Computed values

Task: estimate the WC result for Mn3Co2Te6 (R-3).
Answer: magnetization M 0.81 μB per atom

Task: estimate the PBEsol result for a (101) film of Co2PtNi2Al5 (about 8 Å thick (on the ordered crystal's own axes), with Cu for the outermost Al).
Answer: magnetization M 0.09 μB per atom

Task: estimate the PBEsol result for the VAl2O5 (0 0 1) surface (Cmcm, #63) (9.6 Å slab).
Answer: magnetization M 0.12 μB per atom

Q: What does OFR2 give for PdPt4Fe (P4/mmm, #123)?
A: The magnetization M is 0.61 μB per atom.

Task: estimate the HSE06 result for the CoCrP (0 1 0) surface (Pnma, #62) (3.5 Å slab).
Answer: magnetization M 1.67 μB per atom

Q: What does PBEsol+SOC give for the AlCoVTi (1 1 0) surface (F-43m, #216) (4.2 Å slab)?
A: The magnetization M is 0.80 μB per atom.

Task: estimate the PBEsol result for MnUBa2S6 (Fm-3m, #225).
Answer: magnetization M 0.50 μB per atom

Q: What does r2SCAN give for a free-standing 2D crystal of VTi2HfSe8 (P2/m, #10) (2 monolayers)?
A: The magnetization M is 0.10 μB per atom.